Simulation summary

compound & case & theory & result \\
\hline
the transition state of the gas-phase silylation Ni(CH2CHCH2)Cp + Si2Cl6 → Ni(SiCl3)Cp + SiCl3CH2CHCH2 & singlet path, step 2 of 2 & ωB97X-D3(BJ) & Ni-C bond length (bond that breaks during the reaction) 2.12 Å; Mayer bond index of the Ni-C bond that the reaction cleaves 0.41; length of the Si-Si bond cleaved in the reaction 3.46 Å; MBO(Si–Si), bond broken by the reaction 0.05; nickel–silicon distance for the bond that the reaction forms 2.21 Å; Ni-Si MBO (bond formed on reaction) 0.85 \\
initial complex of Ni(CH$_2$CHCH$_2$)$_2$ with Ga(CH$_3$)$_3$ on the gas-phase ligand-exchange pathway to Ni(CH$_2$CHCH$_2$)(CH$_3$) + Ga(CH$_2$CHCH$_2$)(CH$_3$)$_2$ & spin multiplicity 1 & ωB97X-D3(BJ) & Ni-C bond length (bond that breaks during the reaction) 1.99 Å; Mayer bond index of the Ni-C bond that the reaction cleaves 1.80; Ga-C bond length (bond that breaks during the reaction) 1.99 Å; Mayer bond index of the Ga-C bond that the reaction cleaves 1.03; nickel–carbon distance for the bond that the reaction forms 3.05 Å; Ni-C MBO (bond formed on reaction) 0.04 \\
gas-phase silylation Ni(CH2CHCH2)Cp + Si2Cl6 → Ni(SiCl3)Cp + SiCl3CH2CHCH2 & - & ωB97X-D3(BJ) & reacting Ni-C bond length in reactant 1 1.94 Å; MBO(Ni–C) for the reacting bond in the first reactant 1.96; Hirshfeld charge of Ni in the first reactant 0.10 e; r_Si–Si (reacting bond, reactant 2) 2.31 Å; Si-Si Mayer bond order (reacting bond, second reactant) 0.90; net atomic charge of the reacting Si in reactant 2 by Hirshfeld partitioning 0.24 e \\